Calculated properties

hydrogen interstitial near the interface of nitrided SiO2 on polar 4H-SiC surfaces, 1.5 Å into the amorphous SiO2 from interface 1, the Si face, (0001), of 4H-SiC against nitrided SiO2, bonded to 1 C at charge +2, bonded to 1 C at charge -1; HSE (remark: one site in one model; this method missed its lab check); isotropic Si-29 hyperfine coupling constant of the atom with the largest spin density, charge state 0: -553.1 MHz
interstitial H near the interface of Si3N4 on Si(001), 0.5 Å into the Si from interface 1, bonded to 1 N at charge +1, bonded to 1 Si at charge -1; HSE (remark: one site in one model; the H stays a proton, with its electrons on the stack's own atoms; this method missed its lab check); isotropic Si-29 hyperfine coupling constant of the atom with the largest spin density, charge state 0: -305.0 MHz
interstitial H near the interface of Si3N4 on the polar faces of GaN, 0.0 Å into the amorphous Si3N4 from interface 2, the N face, (000-1), of GaN against Si3N4, bonded to 1 N at charge +1, bonded to 1 N at charge -1; HSE (remark: one site in one model; the H stays a proton, with its electrons on the stack's own atoms; this method missed its lab check); isotropic Si-29 hyperfine coupling constant of the atom with the largest spin density, charge state 0: -1052.7 MHz
an O vacancy with added 2 H near the interface of HfO2 on Si(001), 0.3 Å into the amorphous HfO2 from interface 1, the upper (001) face of Si against HfO2; HSE (remark: one site in one model; the passivant doesn't stay bonded at the defect; its depth differs with its charge; this method missed its lab check); isotropic Si-29 hyperfine coupling constant of the atom with the largest spin density, charge state +3: -299.4 MHz